Within PET-OMat-S (machine-learned potential), Mn2Fe4CoNi5 in Pmm2, no. 25 is found to have a shear modulus (VRH average) of 84.28 GPa, a Young's modulus (Voigt–Reuss–Hill average) of 206.9 GPa, a Poisson's ratio (Hill) of 0.228, a v_L (polycrystal) of 5.285 km s⁻¹, an isotropic aggregate V_S of 3.138 km s⁻¹ and a Debye temperature derived from elastic moduli of 464.0 K. Ti4CoHg in P4/mmm, no. 123 was studied in PBEsol, where its ρ_calc equals 7.944 g cm⁻³, its average nearest-neighbor distance equals 2.698 Å, its unit-cell edge length a equals 2.957 Å, its c-axis lattice parameter equals 10.78 Å and its average Hg-site bond length (12 nearest neighbors) equals 2.952 Å.